Calculated properties

Within PBEsol, a nanosheet of TaSSe is found to have a cell length a of 3.387 Å, a b of 5.859 Å and a distance between the outermost atomic planes of 3.349 Å.
A sheet of W3Se4S2 was studied in Stillinger-Weber (force field) (remark: doubtful: the cell and its end members may not have kept one structure), where its mixing energy relative to isostructural WS<sub>2</sub> and WSe<sub>2</sub> sheets equals 8.211 meV per atom.
Within PBE, rock-salt titanium mononitride(110) [Fm-3m, cubic] (d<sub>slab</sub> = 6.0 Å) is found to have a WF of 3.3 eV. In experiments on TiN (Fm-3m), the work function is 3.74 eV.
Within PBE, a tin-on-indium substitution (Sn<sub>In</sub>) (site 3 of 3) in In<sub>3</sub>GaAs<sub>4</sub> [R3m, rhombohedral] (1 in every 12 substituted) is found to have a cell length a of 4.312 Å, a unit-cell edge length c of 42.19 Å, a doped-site bond distance d<sub>avg</sub>, averaged over the 4 nearest neighbours of 2.683 Å and a relative change in volume per atom of 0.847 %.
Within r²SCAN, ZrWC(11-20) [P3m1, trigonal] (d<sub>slab</sub> = 6.3 Å) is found to have a N(E) within ~0.2 eV of E<sub>F</sub> of 0.545 states/eV per atom.
Within PBEsol, Li<sub>3</sub>Ga<sub>2</sub>(0001) [R-3m, rhombohedral] (d<sub>slab</sub> = 18.4 Å) is found to have a surface energy per unit area of 1.9 J/m^2.
A neutral tin-on-germanium antisite (Sn<sub>Ge</sub>) in La<sub>4</sub>InSnGe<sub>4</sub> [P4/m, tetragonal] (30-atom simulation cell, with respect to the elemental phases) was studied in PBE, where its defect formation enthalpy ΔH<sub>f</sub> equals 0.4 eV.
Ti<sub>2</sub>N<sub>2</sub>O [Cc, monoclinic] was studied in PBE, where its cell length a equals 8.775 Å, its b equals 5.164 Å, its unit-cell edge length c equals 5.562 Å, its mass per unit volume equals 4.363 g/cm3, its average nearest-neighbor distance equals 1.886 Å and its conventional-cell β equals 122.4 degrees.